Simulation summary

When InN (F-43m) is measured, the band gap is 0.61 eV (zincblende, direct). According to HSE06, InN in F-43m has a calculated minimum direct band gap of 0.47 eV, a calculated SOC-corrected band gap of 0.46 eV and a calculated SOC-corrected minimum direct gap of 0.46 eV.
According to r2SCAN, V4As3 in C2/m has a ħω_p (intraband, unscreened) of 1.40 eV, a smallest principal value of unscreened ħω_p of 1.10 eV, a lowest volume plasmon energy E_p of 21.05 eV, an absorptance averaged over the solar spectrum in the opaque limit of 50 %, a light transmittance τ_v of a 10 nm layer of 27 % and a hyperbolic window width of 0.00 eV.
At the r2SCAN level, Pd2Pt4Ag in C2/m shows an interband contribution to ε_2 at 0.5 eV of 225, an interband contribution to ε_2 at 0.75 eV of 109, an interband contribution to ε_2 at 1 eV of 62, an interband contribution to ε_2 at 1.25 eV of 45, an interband contribution to ε_2 at 1.5 eV of 34 and an interband contribution to ε_2 at 2 eV of 20.
According to r2SCAN, Ge1 Ni1 Sr1 in Pnma has an ε′(633 nm) of -1.4 and an imaginary part of the dielectric constant at a wavelength of 633 nm of 11.
According to r2SCAN, La1 Mg3 Rh8 in R3m has an elastic shear modulus of 47.0 GPa, a Young's modulus of 128 GPa, a Poisson ratio (ν) of 0.36, a calculated density of 8.56 g/cm3, a bulk modulus under hydrostatic loading of 155 GPa and an elastic anisotropy index Aᵁ of 0.94.
At the r2SCAN shifted to the HSE06 gap level, NaAg2CuCl6 in P1 shows a RI at 589 nm (28° from the c axis) of 1.03, a n(589 nm) at 24° from the a axis of 1.35 and a n (λ = 589 nm, E at 32° to b) of 1.87.
At the r2SCAN+rVV10 level, B1 Ge1 Se4 in I41/a shows an average Ge Bader charge of 1.00 e, an average B Bader charge of 0.79 e and an average Se Bader charge of -0.45 e.
According to r2SCAN, aragonite (calcium carbonate) has an average Ca Bader charge of 1.67 e, an average C Bader charge of 2.34 e and an average O Bader charge of -1.34 e.
According to r2SCAN, Ag8 Au3 in C2/m has a V/N of 17.3 Å³ per atom.
According to r2SCAN, Y4Ni3Al16 in P4/mmm has a per-atom electron population of the occupied Y(4d) states of 2.6, a barycentre of the filled part of the Y 4d band referenced to the Fermi energy of -2.77 eV, a per-atom electron population of the occupied Ni(3d) states of 8.9, a barycentre of the filled part of the Ni 3d band referenced to the Fermi energy of -2.82 eV, a per-atom electron population of the occupied Al(3p) states of 2.1 and a barycentre of the filled part of the Al 3p band referenced to the Fermi energy of -3.60 eV.
According to r2SCAN, Ca5 In6 in Immm has a plasma frequency ω_p of 4.69 eV, a Fermi velocity v_F (rms) of 7.69 ×10⁵ m/s, a bulk resistivity × electron mean free path of 18.6 ×10⁻¹⁶ Ω m², a minimum plasma frequency of 2.75 eV, a largest principal plasma frequency of 5.41 eV and a ρ_0λ along the best axis of 14.4 ×10⁻¹⁶ Ω m².
At the r2SCAN+rVV10 level, RbAgSe4 in P212121 shows a per-atom electron population of the occupied Rb(4p) states of 6.0, a centre of gravity of the occupied Rb 4p states with respect to the top of the valence band of -10.84 eV, a per-atom electron population of the occupied Ag(4d) states of 9.8, a centre of gravity of the occupied Ag 4d states with respect to the top of the valence band of -3.50 eV, a per-atom electron population of the occupied Se(4p) states of 4.4 and a centre of gravity of the occupied Se 4p states with respect to the top of the valence band of -2.88 eV.
According to r2SCAN, fluorite-type NbH2 in Fm-3m (remark: metallic, and in good metals electrons carry most of the heat) has a bulk modulus divided by modulus of rigidity of 2.27, a speed of sound (longitudinal) of 6.66 km/s, a speed of sound (transverse waves) of 3.50 km/s, a Debye-averaged speed of sound of 3.92 km/s, a Debye temperature of 587 K and a minimum phonon thermal conductivity of 1.9 W/mK.
At the r2SCAN level, Mg2 Pd2 Sr1 in I4/mmm shows a V/N of 22.1 Å³ per atom.
According to r2SCAN, H3 K1 O8 S2 in P21/c has a per-atom electron population of the occupied K(3p) states of 6.0, a centre of gravity of the occupied K 3p states with respect to the top of the valence band of -10.36 eV, a per-atom electron population of the occupied H(1s) states of 0.4, a centre of gravity of the occupied H 1s states with respect to the top of the valence band of -8.38 eV, a per-atom electron population of the occupied S(3p) states of 1.3 and a centre of gravity of the occupied S 3p states with respect to the top of the valence band of -6.27 eV.
According to r2SCAN, Ir4 Rh1 V1 in Cmmm has a V/N of 13.9 Å³ per atom.